Simulation summary

r²SCAN+rVV10 predicts that the etch step (*Si)2(*SiH)SiH + H2O(g) → (*Si)(*SiH)SiH(OH) + *SiH (H2O breaking the Si-Si back bond) on Si(100)-(2×1), with one H on each dimer atom (1.18 nm² cell) has an interatomic Si-O distance in the activated complex (bond made by the reaction) of 1.83 Å, an interatomic Si-H distance in the activated complex (bond made by the reaction) of 1.98 Å, an O-H separation at the saddle point (bond broken in the reaction) of 1.08 Å, a Si-Si distance at the transition state, a bond that the reaction breaks of 3.05 Å and a lower bound on ν‡, the imaginary frequency at the saddle point of 361 cm^-1.
r²SCAN+rVV10 gives the etch step (*N)SiF3 + H2O(g) → *NH + SiF3(OH)(g) (H2O breaking the last Si-N back bond; once the site has reacted with 2 HF; the site also has a dative bond to *NH2) on amorphous Si3N4 functionalized with NH2 (4.3/nm²) and NH (4.3/nm²) (silicon atom with starting bonds of 1.61, 1.61 and 1.63 Å to fluorine and 1.73 and 2.15 Å to nitrogen, losing the 1.73 Å bond, 1.16 nm² simulation cell) (remark: one patch of a glass that a learned potential made; one site of one small amorphous model; the surface is metastable, as it has a lower form) a Si-O distance at the transition state (a bond that the reaction forms) of 1.88 Å, a N-H distance at the transition state (a bond that the reaction forms) of 1.38 Å, a scissile O–H bond length in the transition structure of 1.18 Å, a Si-N distance at the transition state (a bond that the reaction breaks, shorter of two) of 2.02 Å, a Si-N distance at the transition state (a bond that the reaction breaks, longer of two) of 2.03 Å and a ν_imag(TS) (lower bound) of 980 cm^-1.
r²SCAN+rVV10 gives the reaction O-SiMe2(NMe2)* + H2O2 → O-SiMe(NMe2)(OMe)* + H2O (oxidant's insertion; following O-H* + SiMe2(NMe2)2 → O-SiMe2(NMe2)* + HNMe2; the grafted Si is bonded to one O of the surface) on α-cristobalite SiO2(101) with 4.9 single silanols per nm² (1.63 nm² cell) (remark: a structure isn't fully relaxed) a R(Si-O) in the transition-state geometry, new bond of 1.84 Å, a R(C-O) in the transition-state geometry, new bond of 2.19 Å, a R(H-O) in the transition-state geometry, new bond of 2.05 Å, a TS bond length of the Si–C bond that is cleaved of 2.14 Å, a TS bond length of the O–O bond that is cleaved of 1.97 Å and a TS bond length of the O–H bond that is cleaved of 0.97 Å.
r²SCAN+rVV10 gives the reaction SiCl4 → SiCl3* + Cl* on a-Al2O3 with an OH site density of 7.2 sites/nm² (supercell area of 1.11 nm²) (remark: one patch of a glass that a learned potential made; other bonds change too; the slab has a lower form) a Si–O separation at the saddle point for the bond that forms of 1.68 Å, a Cl–Al separation at the saddle point for the bond that forms of 2.98 Å, a dTS(Si–Cl) of the bond cleaved in the reaction of 2.73 Å and a lower bound on the magnitude of the imaginary vibrational frequency at the transition state of 97 cm^-1.
r²SCAN+rVV10 gives the reaction Si(nPr)(OMe)3 → Si(nPr)(OMe)2* + OMe* (with further changes of bonds; Si(nPr)(OMe)3 = trimethoxy(propyl)silane) on a-HfO2 with an OH site density of 6.7 sites/nm² (supercell area of 1.19 nm²) (remark: one patch of a glass that a learned potential made) a Si–O separation at the saddle point for the bond that forms of 1.81 Å, an O–Hf separation at the saddle point for the bond that forms of 2.10 Å, a dTS(Si–O) of the bond cleaved in the reaction of 2.52 Å and a lower bound on the magnitude of the imaginary vibrational frequency at the transition state of 43 cm^-1.
r²SCAN+rVV10 gives the reaction Si(nPr)(OMe)3 → Si(nPr)(OMe)2* + OMe* (Si(nPr)(OMe)3 = trimethoxy(propyl)silane) on clean (001) surface of C54-TiSi2 (supercell area of 1.57 nm²) (remark: the slab has a lower form) a dTS(Si–O) of the bond cleaved in the reaction of 2.19 Å, a lower bound on the magnitude of the imaginary vibrational frequency at the transition state of 94 cm^-1 and a ZPE correction to ETS (reference: separated reactants) of 0.00 eV.
r²SCAN+rVV10 predicts that the reaction SiMe3(NMe2) → SiMe3* + NMe2* (dissociative adsorption) on bare rutile SnO2(110) (1.29 nm² cell) (remark: sensitive to the slab's thickness) has a R(Si-O) in the transition-state geometry, new bond of 2.09 Å, a R(N-Sn) in the transition-state geometry, new bond of 2.27 Å, a TS bond length of the Si–N bond that is cleaved of 2.09 Å and a lower bound on the imaginary vibrational wavenumber of the transition state of 83 cm^-1.
r²SCAN+rVV10 predicts that the etch step (*Ge)(*GeH)(*Si)SiH + H2O(g) + H2O(g) → (*Ge)(*GeH)(*Si)Si(OH) + H2(g) + H2O(g) (H2O replacing H, with a second H2O as the proton's relay) on Si0.5Ge0.5(100)-(2×1), with one H on each dimer atom (at a site where one Si atom starts bonded to H at 1.49, Si at 2.36, Ge at 2.40, Ge at 2.45 Å, 1.22 nm² cell) (remark: one random arrangement of the alloy) has an interatomic Si-O distance in the activated complex (bond made by the reaction) of 1.76 Å, an interatomic O-H distance in the activated complex (bond made by the reaction) of 1.08 Å, a H-H distance at the transition state (a bond that the reaction forms) of 1.24 Å, a r‡(O-H), shorter of two cleaved bonds of 1.09 Å, an O-H distance at the transition state, a bond that the reaction breaks, longer of two of 1.39 Å and a Si-H separation at the saddle point (bond broken in the reaction) of 1.66 Å.
r²SCAN+rVV10 gives the reaction SiPh(OMe)3 → SiPh(OMe)2* + OMe* (SiPh(OMe)3 = trimethoxy(phenyl)silane) on bare TiN(100) slab (supercell area of 1.16 nm²) (remark: crowded by its periodic images) a dTS(Si–O) of the bond cleaved in the reaction of 3.57 Å and a lower bound on the magnitude of the imaginary vibrational frequency at the transition state of 68 cm^-1.
r²SCAN+rVV10 gives the reaction SiMe3(NMe2) → SiMe3* + NMe2* (dissociative adsorption) on adsorbate-free MgO(100) (surface supercell of 1.41 nm²) (remark: the saddle covers only part of the step) a R(Si-O) in the transition-state geometry, new bond of 1.90 Å, a R(N-Mg) in the transition-state geometry, new bond of 2.13 Å, a TS bond length of the Si–N bond that is cleaved of 1.96 Å and a lower bound on the imaginary vibrational wavenumber of the transition state of 56 cm^-1.